Formula & Symmetry & Case & lab value & Functional & Remark & Result \\
\hline
MgSiAs2 & P3m1 & - & - & AM05 & - & density of states within about 0.2 eV of the Fermi level 0.204 states/eV per atom; mean Fermi velocity 2.580 10⁵ m/s \\
SiGe2C & P-4m2 & +0.5% uniaxial strain along [100] & - & optB88-vdW & - & density of states within about 0.2 eV of the Fermi level 0.061 states/eV per atom; energy relative to the unstrained cell 0.229 meV/atom; uniaxial stress, positive in tension 0.845 GPa \\
MnPtNi2 & R-3m & - & - & DFT-PBEsol & not the ground state & density of states within about 0.2 eV of the Fermi level 1.493 states/eV per atom; mean Fermi velocity 2.410 10⁵ m/s; spin polarisation near the Fermi level -1.76 %; largest spin moment on one atom 2.800 μB \\
Cd7Si & P4/mmm & +1% uniaxial strain along [001], other dimensions held & - & PW91 & - & density of states within about 0.2 eV of the Fermi level 0.349 states/eV per atom \\
Re2AgGa & P4/mmm & at 8 GPa & - & DFT-PBEsol & - & density of states within about 0.2 eV of the Fermi level 0.798 states/eV per atom; mean Fermi velocity 4.621 10⁵ m/s \\
Ta6Mo & C2/m & +3% uniaxial strain along [010] & - & DFT-PBE & - & density of states within about 0.2 eV of the Fermi level 1.102 states/eV per atom \\
GeSi5C2 & R3m & - & - & LAK & - & density of states within about 0.2 eV of the Fermi level 0.213 states/eV per atom \\
B2 CoFe & Pm-3m & at 1.5 GPa & CoFe (CuZn type, Pm-3m) at ambient pressure: ordered moment = 3 μB (for Fe, ordered state) & DFT-PBE & - & density of states within about 0.2 eV of the Fermi level 0.603 states/eV per atom; mean Fermi velocity 4.446 10⁵ m/s; spin polarisation near the Fermi level -50.24 %; largest spin moment on one atom 2.917 μB \\
Ti3Bi & P63/mmc & - & - & DFT-PBE & - & density of states within about 0.2 eV of the Fermi level 1.594 states/eV per atom \\
Re2AlB2 & Cmmm & - & - & AM05 & - & density of states within about 0.2 eV of the Fermi level 0.306 states/eV per atom \\
Ga2AlNAs2 & P3m1 & -1.5% biaxial strain in the (0001) plane & - & PBEsol+D3(BJ) & - & density of states within about 0.2 eV of the Fermi level 0.106 states/eV per atom \\
CuScAsCl & R3m & - & - & vdW-DF & - & density of states within about 0.2 eV of the Fermi level 0.932 states/eV per atom; mean Fermi velocity 2.278 10⁵ m/s; largest spin moment on one atom 0.001 μB \\
ZnAl & Cmmm & - & - & DFT-r2SCAN & - & density of states within about 0.2 eV of the Fermi level 0.348 states/eV per atom; mean Fermi velocity 13.94 10⁵ m/s \\
TaNbN2 & P-6m2 & - & - & DFT-PBE & - & density of states within about 0.2 eV of the Fermi level 0.068 states/eV per atom; shear modulus (Hill average) 229.2 GPa; Young's modulus (Hill average) 557.2 GPa; elastic constant C11 604.9 GPa; elastic constant C12 199.8 GPa; elastic constant C13 138.1 GPa \\
PdAuSn8 & C222 & -1.6% biaxial strain in the (010) plane & - & DFT-PBEsol & - & density of states within about 0.2 eV of the Fermi level 0.382 states/eV per atom; mean in-plane stress, positive in tension -1.494 GPa \\
CuZnSe2 & Pmc2_1 & - & - & AM05 & - & density of states within about 0.2 eV of the Fermi level 0.643 states/eV per atom \\